Compound & Space group & Functional & Result \\
\hline
La4BiTe3 (100) surface & I4/mmm & r2SCAN+rVV10 & work function 2.92 eV \\
cubic perovskite RbPbCl3 & Pm-3m & r2SCAN & net moment 0.00 μB per atom \\
ordered MgTe0.25Se0.75 & I-42m & r2SCAN+rVV10 & bulk modulus 47 GPa \\
Ba9Y2Si6O24 & R-3 & r2SCAN+rVV10 & density 5.13 g/cm³; energy above competing phases 9 meV/atom; cohesive energy 6.46 eV/atom \\
MgZnSi2P4 & I-4 & HSE06 & calculated least direct gap 2.02 eV \\
normal spinel MgAl2O4 & - & r2SCAN & net moment 0.00 μB per atom \\
SrGeSe2 & Pmc21 & HSE06 & bulk modulus in HSE06 38.6 GPa; shear modulus in HSE06 24 GPa; Young's modulus in HSE06 60 GPa \\
Rb2Ca(TeO3)2 & R-3m & AFQMC on cohesion (against r2SCAN) & correction by AFQMC to the cohesive energy -0.04 eV per atom \\